Relaxed structures from a DFT study of an O vacancy holding one H in amorphous Al-Sn-Zn oxide (Al:Sn:Zn = 1:2:4)

They can include metastable forms and reference structures, such as a clean host or a free molecule. Learned potentials proposed many of the starting structures, and made any amorphous part.

A periodic cell (Al10HO94Sn20Zn40, net moment 1 μB), relaxed in r2SCAN:
165
Lattice="12.6538 0 0 0 12.6538 0 0 0 12.6538" pbc="T T T"
Sn 9.257 4.524 0.047
O 9.671 6.602 0.069
Zn 0.014 12.226 0.13
Sn 3.597 6.115 0.29
Sn 3.435 12.138 0.299
Al 12.382 9.28 0.463
O 8.152 11.909 0.482
O 3.294 1.425 0.764
Zn 11.694 6.332 0.798
O 6.46 9.062 0.873
O 1.385 3.486 0.981
Zn 6.289 1.208 1.114
O 11.014 4.515 1.09
Sn 8.508 7.877 1.243
O 3.663 7.999 1.209
O 5.259 12.252 1.208
Sn 9.445 0.641 1.287
O 5.386 5.995 1.293
Sn 12.18 2.845 1.407
O 5.438 2.955 1.367
O 9.443 9.632 1.426
O 2.702 10.699 1.438
O 2.036 5.944 1.491
O 12.495 10.716 1.508
Zn 6.619 10.932 1.521
O 0.097 0.865 1.636
O 12.24 7.965 1.585
O 8.043 4.44 1.776
Al 6.211 4.477 1.776
O 10.461 2.123 2.247
Sn 5.313 7.957 2.335
O 7.86 1.268 2.475
Zn 3.683 2.296 2.46
Al 1.587 4.538 2.554
O 10.223 12.087 2.71
Zn 8.951 3.05 2.909
O 9.329 6.98 2.912
Zn 2.225 7.246 2.959
Sn 12.274 12.142 3.046
O 0.195 3.534 3.182
O 3.129 3.973 3.247
H 6.779 7.562 3.177
Zn 12.426 9.059 3.184
O 4.946 9.809 3.153
Zn 9.32 10.46 3.226
Sn 3.022 10.534 3.378
O 7.235 11.15 3.433
O 6.108 4.752 3.554
Zn 7.957 5.642 3.551
O 1.692 12.011 3.642
O 4.041 7.213 3.844
O 1.756 8.998 3.759
O 1.158 5.804 3.888
Zn 4.338 5.336 4.219
Sn 7.616 0.3 4.336
O 3.351 1.514 4.347
O 11.871 10.621 4.351
O 8.505 3.868 4.564
O 11.953 7.809 4.571
O 6.226 1.671 4.662
Zn 12.449 2.58 4.691
Al 5.853 10.485 4.661
O 12.408 0.571 4.777
Sn 9.937 7.489 4.81
O 9.193 9.363 4.754
Zn 6.547 3.529 5.039
Al 12.554 6.175 5.017
O 4.101 11.243 4.979
O 10.87 5.574 5.066
Zn 2.766 3.276 5.175
O 9.275 0.412 5.329
Sn 1.877 0.549 5.343
O 8.15 6.536 5.276
Zn 4.846 0.666 5.533
O 6.105 8.951 5.526
Zn 1.159 8.53 5.643
Zn 4.206 7.943 5.742
O 6.487 11.883 5.721
O 11.03 2.886 5.841
O 3.658 4.693 5.908
O 1.264 2.369 6.095
Sn 9.666 4.328 6.118
Al 6.879 7.433 6.074
O 5.417 6.538 6.336
Sn 12.097 11.287 6.258
Al 10.14 1.462 6.392
O 1.391 11.702 6.514
O 0.512 6.639 6.624
O 2.85 8.962 6.593
Zn 9.104 9.739 6.636
O 10.042 7.822 6.829
O 6.3 3.789 6.896
Zn 3.37 10.961 6.903
O 3.559 0.581 6.979
O 0.078 9.484 6.964
O 9.005 2.571 7.205
O 11.448 0.615 7.326
O 10.456 10.961 7.391
Sn 4.805 4.986 7.545
O 7.534 7.68 7.666
Zn 6.706 11.829 7.663
Zn 0.122 2.17 7.849
O 9.552 5.268 7.813
Zn 11.736 7.983 7.786
O 5.072 10.604 7.92
Zn 7.165 2.476 7.992
O 7.866 10.304 7.995
Zn 1.54 6.029 8.083
Zn 1.691 9.191 8.212
Al 9.071 6.952 8.258
Zn 6.332 9.054 8.265
O 3.398 6.244 8.39
O 3.858 3.392 8.494
O 6.749 0.755 8.758
Sn 3.291 1.53 8.834
O 11.811 3.507 8.836
O 1.375 1.089 8.874
Zn 9.779 3.404 9.024
Sn 10.665 12.231 9.012
O 2.526 10.678 9.093
O 0.535 8.021 9.246
O 10.177 8.141 9.276
O 5.713 5.515 9.382
O 7.792 3.486 9.548
Zn 8.867 9.631 9.486
O 10.056 1.34 9.636
O 12.283 11.319 9.722
O 1.325 5.049 9.796
Sn 4.399 10.658 9.83
O 4.308 0.127 9.886
O 8.375 6.407 9.857
Zn 4.447 6.983 9.864
Zn 1.379 12.092 9.914
O 5.328 8.755 9.997
Zn 3.08 4.278 10.134
Al 7.264 5.107 10.107
Al 6.059 0.295 10.312
Zn 12.326 9.464 10.325
O 9.438 11.287 10.265
Sn 12.251 4.314 10.625
O 6.254 11.229 10.623
O 3.021 2.359 10.768
O 10.235 4.167 10.937
Zn 1.175 7.071 10.91
Zn 9.611 7.4 10.983
Zn 7.607 2.619 11.257
O 3.107 7.222 11.327
Zn 10.625 1.703 11.377
O 8.391 9.109 11.449
O 6.121 1.478 11.639
O 12.339 6.063 11.624
Zn 6.454 9.449 11.559
O 3.851 10.568 11.749
O 12.344 2.565 11.85
O 4.037 4.579 11.811
O 1.659 12.54 11.85
O 7.41 4.611 11.851
O 0.993 9.006 11.925
O 11.121 9.51 11.897
Zn 1.733 2.063 12.208
Zn 4.479 2.697 12.163
Sn 9.522 10.695 12.214
O 10.718 12.52 12.469
O 9.064 2.265 12.568
Zn 2.801 9.145 12.553

A periodic cell (Al10HO94Sn20Zn40, net moment 1 μB), relaxed in HSE06:
165
Lattice="12.6538 0 0 0 12.6538 0 0 0 12.6538" pbc="T T T"
Sn 9.257 4.521 0.044
O 9.646 6.599 0.067
Zn 0.014 12.229 0.158
Sn 3.602 6.109 0.294
Sn 3.436 12.137 0.305
Al 12.378 9.286 0.483
O 8.174 11.904 0.486
O 3.304 1.416 0.759
Zn 11.68 6.335 0.787
O 6.456 9.06 0.868
O 1.376 3.471 1.002
Zn 6.284 1.213 1.107
O 11.002 4.509 1.082
O 3.669 7.991 1.204
O 5.261 12.253 1.185
Sn 9.453 0.635 1.293
O 5.382 5.992 1.292
Sn 8.515 7.873 1.261
Sn 12.172 2.851 1.414
O 5.437 2.96 1.366
O 9.431 9.629 1.416
O 2.058 5.928 1.497
O 2.722 10.71 1.451
O 12.506 10.714 1.534
Zn 6.619 10.933 1.516
O 12.22 7.969 1.59
O 0.084 0.872 1.657
O 8.038 4.437 1.766
Al 6.21 4.478 1.777
O 10.454 2.127 2.23
Sn 5.31 7.964 2.325
O 7.866 1.251 2.476
Zn 3.666 2.302 2.454
Al 1.577 4.537 2.559
O 10.234 12.088 2.711
Zn 8.934 3.044 2.9
O 9.321 6.983 2.921
Zn 2.236 7.235 2.965
Sn 12.275 12.145 3.058
O 0.167 3.559 3.18
H 6.774 7.581 3.157
Zn 12.435 9.061 3.196
O 4.933 9.803 3.155
Zn 9.313 10.463 3.217
O 3.108 3.966 3.26
Sn 3.015 10.529 3.384
O 7.229 11.156 3.434
O 6.111 4.743 3.552
Zn 7.955 5.635 3.558
O 1.687 11.993 3.657
O 4.054 7.208 3.837
O 1.764 8.993 3.765
O 1.146 5.812 3.885
Zn 4.338 5.328 4.207
Sn 7.603 0.297 4.334
O 3.331 1.499 4.343
O 11.877 10.638 4.369
O 8.515 3.874 4.568
O 11.934 7.807 4.567
O 6.226 1.663 4.658
Zn 12.45 2.582 4.687
O 9.208 9.363 4.749
Al 5.847 10.483 4.655
O 12.422 0.582 4.764
Sn 9.928 7.489 4.814
Zn 6.556 3.52 5.046
Al 12.542 6.183 5.011
O 4.096 11.234 4.97
O 10.863 5.58 5.075
Zn 2.768 3.27 5.184
O 9.251 0.428 5.326
Sn 1.865 0.549 5.342
O 8.138 6.558 5.267
Zn 4.829 0.653 5.509
O 6.1 8.953 5.521
Zn 4.217 7.952 5.731
Zn 1.167 8.509 5.656
O 6.476 11.883 5.709
O 11.026 2.881 5.835
O 3.7 4.67 5.903
O 1.264 2.365 6.087
Sn 9.677 4.318 6.114
Al 6.873 7.438 6.078
Sn 12.104 11.277 6.265
Al 10.139 1.459 6.386
O 5.414 6.553 6.372
O 1.378 11.716 6.516
O 0.525 6.636 6.61
O 2.856 8.962 6.597
Zn 9.112 9.737 6.633
O 10.043 7.821 6.823
O 6.302 3.788 6.902
Zn 3.376 10.966 6.902
O 3.548 0.587 6.971
O 0.083 9.482 6.962
O 9.018 2.573 7.203
O 11.444 0.605 7.311
O 10.475 10.962 7.396
Sn 4.814 4.978 7.549
O 7.54 7.696 7.66
Zn 6.705 11.827 7.658
O 9.545 5.269 7.789
Zn 11.729 8 7.804
Zn 0.116 2.162 7.855
O 5.071 10.612 7.931
Zn 7.179 2.479 7.995
O 7.874 10.31 7.992
Zn 1.539 6.004 8.076
Al 9.068 6.951 8.243
Zn 1.69 9.205 8.212
Zn 6.336 9.067 8.267
O 3.398 6.201 8.408
O 3.864 3.379 8.486
O 6.748 0.755 8.754
Sn 3.291 1.533 8.823
O 11.815 3.51 8.848
O 1.386 1.094 8.872
Zn 9.788 3.407 9.022
Sn 10.688 12.227 9.009
O 2.537 10.68 9.101
O 0.537 8.039 9.258
O 10.165 8.127 9.268
O 5.715 5.501 9.384
Zn 8.894 9.646 9.475
O 10.101 1.327 9.633
O 7.804 3.48 9.551
O 12.3 11.324 9.708
O 1.307 5.039 9.797
O 8.364 6.398 9.834
Sn 4.401 10.667 9.831
O 4.304 0.135 9.864
Zn 4.45 6.978 9.865
Zn 1.392 12.104 9.924
O 5.319 8.765 9.994
Zn 3.075 4.276 10.123
Al 7.268 5.096 10.098
Al 6.048 0.303 10.299
O 9.472 11.29 10.266
Zn 12.359 9.485 10.359
Sn 12.245 4.308 10.634
O 6.237 11.241 10.624
O 3.015 2.359 10.758
O 10.238 4.169 10.945
Zn 1.174 7.06 10.904
Zn 9.555 7.402 10.977
Zn 7.61 2.619 11.262
O 3.109 7.209 11.337
Zn 10.623 1.701 11.387
O 8.397 9.13 11.434
O 6.116 1.484 11.623
O 12.354 6.04 11.633
Zn 6.459 9.449 11.552
O 3.831 10.588 11.739
O 4.021 4.581 11.815
O 7.425 4.611 11.842
O 12.343 2.581 11.858
O 11.132 9.544 11.914
O 1.658 12.54 11.87
O 0.989 9.003 11.95
Zn 1.735 2.061 12.21
Zn 4.476 2.7 12.151
Sn 9.524 10.699 12.211
O 10.716 12.521 12.483
O 9.063 2.26 12.572
Zn 2.808 9.146 12.551

A periodic cell (Al10HO94Sn20Zn40, charge -1), relaxed in r2SCAN:
165
Lattice="12.6538 0 0 0 12.6538 0 0 0 12.6538" pbc="T T T"
Sn 9.34 4.565 0.02
O 9.84 6.591 -0.001
Zn 0.06 12.189 0.148
Sn 3.591 6.098 0.295
Sn 3.481 12.145 0.279
Al 12.425 9.245 0.432
O 8.175 11.887 0.489
O 3.321 1.431 0.728
Zn 11.778 6.307 0.758
O 6.145 9.187 0.864
O 1.433 3.417 1.007
Zn 6.301 1.254 1.13
O 11.071 4.48 1.091
O 5.283 12.3 1.21
Sn 9.462 0.621 1.285
O 5.461 2.997 1.345
O 5.381 6.003 1.29
Sn 8.54 7.686 1.303
O 3.589 7.959 1.294
Sn 12.212 2.806 1.4
O 9.44 9.557 1.448
O 2.748 10.722 1.434
O 2.023 5.898 1.478
O 12.496 10.681 1.501
Zn 6.632 10.947 1.49
O 0.121 0.83 1.644
O 12.303 7.94 1.577
O 8.104 4.425 1.75
Al 6.271 4.507 1.745
O 10.495 2.084 2.256
Sn 5.317 7.972 2.334
Zn 3.657 2.301 2.426
O 7.876 1.279 2.458
Al 1.598 4.515 2.557
O 10.199 12.046 2.724
Zn 9.01 3.062 2.896
Zn 2.241 7.238 2.935
O 9.495 6.883 2.977
Sn 12.245 12.118 3.046
O 0.202 3.529 3.177
O 3.145 3.962 3.249
Zn 12.43 9.03 3.171
O 4.903 9.782 3.236
Zn 9.282 10.391 3.236
H 6.699 7.616 3.304
Sn 3.008 10.532 3.385
O 7.222 11.142 3.426
O 6.175 4.77 3.526
Zn 8.04 5.626 3.56
O 1.663 11.987 3.63
O 1.761 8.989 3.755
O 1.198 5.78 3.897
O 4.042 7.183 3.875
Zn 4.375 5.31 4.145
Sn 7.602 0.313 4.3
O 3.311 1.505 4.314
O 11.878 10.598 4.363
O 6.211 1.698 4.627
O 8.557 3.854 4.568
O 12.012 7.796 4.597
O 12.406 0.597 4.739
Zn 12.436 2.598 4.69
Al 5.827 10.494 4.669
Sn 9.986 7.48 4.845
O 9.197 9.34 4.818
Zn 6.58 3.543 5.021
Al 12.597 6.151 5.025
O 4.06 11.273 4.989
O 10.924 5.556 5.139
Zn 2.777 3.277 5.192
O 9.239 0.433 5.325
Sn 1.835 0.544 5.312
O 8.178 6.525 5.293
Zn 4.801 0.692 5.477
Zn 1.197 8.527 5.637
O 6.117 8.997 5.612
Zn 4.217 7.921 5.734
O 6.431 11.933 5.661
O 11.037 2.87 5.863
O 3.833 4.616 5.863
O 1.272 2.373 6.094
Al 6.939 7.454 6.088
Sn 9.679 4.326 6.157
Sn 12.088 11.215 6.281
Al 10.144 1.442 6.394
O 5.467 6.616 6.465
O 1.371 11.7 6.501
O 0.573 6.599 6.628
O 2.873 8.949 6.606
Zn 9.094 9.642 6.774
O 6.434 3.879 6.88
O 10.13 7.805 6.853
Zn 3.32 10.971 6.894
O 3.544 0.593 6.968
O 0.111 9.437 6.99
O 9.032 2.56 7.232
O 11.452 0.562 7.302
O 10.445 10.916 7.396
Sn 4.874 4.973 7.549
O 7.689 7.841 7.624
Zn 6.596 11.966 7.568
Zn 11.865 7.794 7.719
Zn 0.12 2.129 7.849
O 9.547 5.287 7.841
O 7.791 10.488 7.938
O 5.04 10.659 7.893
Zn 7.193 2.536 7.997
Zn 6.3 9.121 8.057
Zn 1.544 6.054 8.176
Al 9.184 7.013 8.31
Zn 1.71 9.175 8.253
O 3.433 6.156 8.426
O 4.002 3.326 8.493
O 6.699 0.833 8.724
Sn 3.266 1.516 8.827
O 11.806 3.461 8.82
O 1.356 1.029 8.893
Zn 9.816 3.381 9.04
Sn 10.684 12.167 9.006
O 2.551 10.674 9.085
O 0.662 7.896 9.222
O 10.461 7.985 9.331
O 5.772 5.518 9.388
O 10.103 1.288 9.625
O 7.844 3.506 9.568
O 1.369 4.844 9.685
O 12.275 11.159 9.651
Zn 4.491 6.971 9.849
Zn 7.97 10.382 9.8
Sn 4.422 10.665 9.814
O 4.298 0.121 9.903
O 8.374 6.5 9.857
O 5.37 8.773 9.936
Zn 1.336 11.999 9.926
Zn 3.16 4.282 10.088
Al 7.332 5.143 10.103
Zn 11.869 9.251 10.051
Al 6.035 0.371 10.278
O 9.518 11.298 10.361
O 6.33 11.292 10.528
Sn 12.322 4.27 10.601
O 3.035 2.355 10.745
O 10.305 4.154 10.926
Zn 1.212 7.216 11.002
Zn 9.51 7.587 11.001
Zn 7.642 2.652 11.288
O 3.201 7.238 11.334
Zn 10.658 1.642 11.376
O 8.272 9.21 11.399
O 6.133 1.517 11.621
O 12.583 5.946 11.673
Zn 6.3 9.16 11.651
O 3.936 10.566 11.745
O 12.379 2.517 11.845
O 4.059 4.581 11.796
O 7.476 4.647 11.848
O 1.687 12.505 11.838
O 11.12 9.411 11.895
O 1.077 8.99 11.964
Zn 4.492 2.712 12.149
Zn 1.747 2.046 12.172
Sn 9.556 10.621 12.3
O 10.758 12.477 12.506
O 9.11 2.239 12.555
Zn 2.858 9.172 12.62

A periodic cell (Al10HO94Sn20Zn40, charge -1), relaxed in HSE06:
165
Lattice="12.6538 0 0 0 12.6538 0 0 0 12.6538" pbc="T T T"
Sn 9.34 4.566 0.013
Zn 0.06 12.189 0.174
Sn 3.598 6.091 0.299
Sn 3.479 12.146 0.285
Al 12.429 9.245 0.446
O 8.197 11.878 0.496
O 3.327 1.423 0.721
Zn 11.761 6.311 0.746
O 6.129 9.189 0.862
O 1.427 3.397 1.033
Zn 6.296 1.263 1.127
O 11.059 4.473 1.076
O 5.285 12.307 1.185
Sn 9.469 0.615 1.289
O 5.459 3.003 1.343
O 5.378 6 1.287
Sn 8.542 7.684 1.309
O 3.593 7.949 1.295
Sn 12.204 2.813 1.407
O 9.437 9.555 1.443
O 2.767 10.734 1.447
O 2.045 5.881 1.481
O 12.506 10.676 1.526
Zn 6.627 10.952 1.482
O 12.289 7.941 1.581
O 0.108 0.837 1.659
O 8.098 4.426 1.736
Al 6.267 4.509 1.747
O 10.486 2.089 2.237
Sn 5.311 7.98 2.329
Zn 3.624 2.308 2.419
O 7.881 1.263 2.46
Al 1.586 4.52 2.564
O 10.212 12.049 2.724
Zn 8.993 3.058 2.884
Zn 2.252 7.232 2.936
O 9.487 6.889 2.985
Sn 12.247 12.124 3.057
O 0.166 3.566 3.172
Zn 12.436 9.034 3.177
O 4.891 9.781 3.236
Zn 9.276 10.395 3.232
O 3.122 3.958 3.266
H 6.693 7.63 3.284
Sn 3.002 10.529 3.392
O 7.216 11.15 3.425
O 6.177 4.764 3.524
Zn 8.037 5.626 3.562
O 1.661 11.973 3.642
O 1.766 8.99 3.759
O 1.188 5.796 3.895
O 4.051 7.181 3.873
Zn 4.372 5.306 4.138
Sn 7.591 0.31 4.298
O 3.291 1.495 4.314
O 11.885 10.623 4.385
O 6.212 1.689 4.625
O 8.566 3.861 4.57
O 11.992 7.801 4.595
O 12.426 0.625 4.712
Zn 12.446 2.611 4.687
Al 5.823 10.492 4.662
Sn 9.974 7.482 4.846
O 9.21 9.341 4.82
Zn 6.588 3.534 5.024
Al 12.585 6.166 5.019
O 4.057 11.265 4.982
O 10.919 5.563 5.143
Zn 2.789 3.271 5.208
Sn 1.819 0.546 5.309
O 9.22 0.452 5.316
O 8.165 6.546 5.283
Zn 4.784 0.676 5.455
Zn 1.206 8.516 5.645
O 6.115 8.996 5.598
Zn 4.233 7.933 5.728
O 6.422 11.93 5.652
O 11.04 2.867 5.861
O 3.859 4.609 5.863
O 1.275 2.371 6.092
Sn 9.695 4.316 6.148
Al 6.934 7.461 6.092
Sn 12.092 11.2 6.296
Al 10.147 1.438 6.383
O 5.467 6.633 6.505
O 1.354 11.712 6.498
O 0.577 6.6 6.619
O 2.877 8.951 6.608
O 10.133 7.798 6.847
Zn 9.091 9.636 6.782
O 6.423 3.871 6.884
Zn 3.326 10.976 6.896
O 3.533 0.594 6.963
O 0.116 9.435 6.991
O 9.047 2.56 7.224
O 11.449 0.543 7.28
O 10.454 10.913 7.402
Sn 4.879 4.968 7.553
O 7.702 7.854 7.615
Zn 6.589 11.951 7.563
Zn 11.869 7.79 7.715
O 9.546 5.282 7.816
Zn 0.114 2.119 7.855
O 5.04 10.651 7.908
Zn 7.209 2.537 7.995
O 7.79 10.486 7.956
Zn 6.311 9.115 8.087
Zn 1.541 6.054 8.184
Al 9.191 7.006 8.293
Zn 1.712 9.184 8.255
O 3.435 6.122 8.445
O 3.99 3.315 8.477
O 6.697 0.831 8.712
Sn 3.261 1.516 8.816
O 11.813 3.463 8.833
O 1.363 1.027 8.892
Zn 9.828 3.384 9.032
Sn 10.702 12.155 9.003
O 2.565 10.671 9.095
O 0.672 7.896 9.225
O 10.468 7.971 9.325
O 5.778 5.504 9.388
O 10.152 1.269 9.619
O 7.858 3.5 9.565
O 12.286 11.153 9.631
O 1.349 4.843 9.696
O 8.373 6.494 9.832
Zn 7.97 10.449 9.822
Sn 4.427 10.673 9.819
O 4.293 0.127 9.877
Zn 4.496 6.96 9.857
O 5.368 8.781 9.948
Zn 1.345 11.998 9.934
Zn 3.147 4.274 10.076
Al 7.344 5.133 10.088
Zn 11.865 9.247 10.058
Al 6.019 0.389 10.26
O 9.55 11.301 10.371
O 6.316 11.315 10.527
Sn 12.315 4.267 10.611
O 3.028 2.351 10.734
O 10.307 4.148 10.933
Zn 1.214 7.211 11.011
Zn 9.488 7.584 10.985
Zn 7.646 2.654 11.289
O 3.209 7.226 11.348
Zn 10.655 1.642 11.383
O 8.284 9.224 11.398
O 6.126 1.53 11.598
O 12.58 5.935 11.673
Zn 6.324 9.139 11.654
O 3.918 10.589 11.737
O 4.038 4.582 11.797
O 7.494 4.648 11.832
O 12.38 2.533 11.853
O 11.136 9.435 11.905
O 1.685 12.502 11.855
O 1.08 8.977 11.988
Zn 4.489 2.716 12.137
Zn 1.747 2.042 12.173
Sn 9.567 10.62 12.308
O 10.758 12.474 12.52
O 9.106 2.226 12.555
O 9.822 6.586 12.644
Zn 2.866 9.175 12.626

A periodic cell (Al10O95Sn20Zn40), relaxed in r2SCAN:
165
Lattice="12.6538 0 0 0 12.6538 0 0 0 12.6538" pbc="T T T"
Sn 9.245 4.612 0.033
O 9.339 6.736 0.122
Zn 0.083 12.238 0.11
Sn 3.516 12.117 0.242
Sn 3.6 6.085 0.252
Al 12.438 9.29 0.413
O 8.2 11.928 0.469
O 3.345 1.392 0.743
Zn 11.737 6.351 0.883
O 6.612 8.935 0.859
O 1.425 3.477 0.968
Zn 6.335 1.188 1.089
O 10.995 4.574 1.075
O 5.345 12.204 1.149
O 3.694 7.983 1.174
Sn 9.49 0.665 1.276
O 5.479 2.93 1.343
O 5.369 5.95 1.278
Sn 12.194 2.88 1.373
O 2.774 10.691 1.387
O 2.059 5.942 1.484
O 9.405 9.684 1.501
O 12.54 10.733 1.461
Zn 6.721 10.885 1.497
O 0.143 0.897 1.598
Sn 8.586 7.907 1.574
O 12.256 8.01 1.577
Al 6.233 4.458 1.781
O 8.064 4.473 1.768
O 10.497 2.152 2.228
Sn 5.35 7.906 2.273
O 7.898 1.286 2.448
Zn 3.727 2.272 2.442
Al 1.63 4.53 2.542
O 10.278 12.106 2.696
Zn 9 3.096 2.889
O 9.716 6.918 2.921
O 7.161 7.408 2.896
Zn 2.311 7.233 2.954
Sn 12.332 12.155 3.001
O 0.183 3.606 3.145
O 5.044 9.767 3.086
O 3.158 3.936 3.228
Zn 12.487 9.05 3.18
Sn 3.088 10.516 3.323
Zn 9.425 10.513 3.36
O 7.315 11.136 3.411
O 6.123 4.683 3.551
Zn 7.978 5.669 3.569
O 1.736 11.977 3.6
O 1.835 8.984 3.716
O 4.166 7.194 3.826
O 1.281 5.788 3.909
Zn 4.372 5.294 4.159
Sn 7.634 0.321 4.292
O 3.359 1.498 4.328
O 11.904 10.63 4.323
O 6.228 1.673 4.616
O 8.555 3.862 4.562
O 12.111 7.8 4.61
Al 5.918 10.451 4.607
O 12.471 0.641 4.677
Zn 12.476 2.638 4.667
Sn 10.078 7.468 4.842
O 9.281 9.325 4.821
O 4.149 11.18 4.923
Zn 6.596 3.512 5.037
Al 0.018 6.139 5.037
O 10.99 5.561 5.117
Zn 2.804 3.273 5.192
O 9.285 0.436 5.297
Sn 1.855 0.551 5.293
O 8.308 6.47 5.323
Zn 4.84 0.66 5.478
O 6.184 8.937 5.519
Zn 1.244 8.526 5.619
O 6.473 11.899 5.631
O 11.07 2.9 5.845
Zn 4.299 7.913 5.752
O 3.747 4.689 5.87
Al 7.014 7.417 6.045
O 1.295 2.376 6.089
Sn 9.701 4.361 6.123
Sn 12.122 11.201 6.263
Al 10.173 1.469 6.363
O 5.54 6.563 6.407
O 1.406 11.683 6.458
O 2.915 8.929 6.578
O 0.602 6.568 6.652
Zn 9.153 9.613 6.785
Zn 3.365 10.943 6.84
O 6.353 3.796 6.887
O 10.184 7.796 6.864
O 3.579 0.539 6.959
O 0.147 9.431 6.966
O 9.054 2.581 7.199
O 11.489 0.584 7.262
O 10.479 10.932 7.38
Sn 4.847 4.968 7.534
Zn 6.616 11.934 7.537
O 7.727 7.819 7.597
Zn 11.907 7.784 7.72
O 9.592 5.279 7.84
Zn 0.125 2.165 7.863
O 7.814 10.456 7.901
O 5.071 10.603 7.864
Zn 7.232 2.508 7.982
Zn 6.346 9.071 8.078
Zn 1.564 6.048 8.199
Zn 1.74 9.156 8.235
Al 9.212 7.001 8.32
O 3.446 6.218 8.37
O 3.867 3.349 8.459
O 6.729 0.796 8.704
Sn 3.271 1.489 8.811
O 1.359 1.013 8.864
O 11.861 3.534 8.865
Zn 9.841 3.445 9.015
Sn 10.731 12.211 8.974
O 2.568 10.652 9.08
O 0.647 7.921 9.214
O 5.749 5.49 9.368
O 10.438 7.992 9.368
O 7.86 3.501 9.544
O 10.187 1.352 9.581
Zn 8.024 10.411 9.749
O 12.277 11.163 9.659
O 8.352 6.49 9.845
Zn 4.484 6.959 9.835
Sn 4.441 10.639 9.779
O 4.319 0.094 9.883
O 1.363 5.035 9.87
O 5.396 8.75 9.937
Zn 1.349 11.984 9.903
Zn 3.104 4.233 10.108
Al 7.311 5.127 10.081
Zn 11.873 9.244 10.057
Al 6.059 0.343 10.257
O 9.512 11.406 10.324
O 6.355 11.261 10.51
O 3.036 2.317 10.747
Sn 12.264 4.367 10.662
O 10.242 4.274 10.938
Zn 1.174 7.163 10.981
Zn 9.426 7.625 11.006
Zn 7.643 2.641 11.257
O 3.172 7.218 11.299
Zn 10.649 1.677 11.357
O 8.312 9.286 11.375
O 6.147 1.488 11.6
Zn 6.343 9.239 11.615
O 12.386 6.083 11.714
O 4.027 10.511 11.737
O 4.051 4.546 11.787
O 7.41 4.619 11.826
O 1.727 12.489 11.81
O 12.342 2.591 11.859
O 1.057 8.983 11.927
O 11.106 9.462 11.909
Zn 4.511 2.683 12.145
Zn 1.766 2.059 12.206
Sn 9.577 10.706 12.245
O 9.106 2.272 12.541
Zn 2.844 9.148 12.527
O 10.777 12.524 12.482
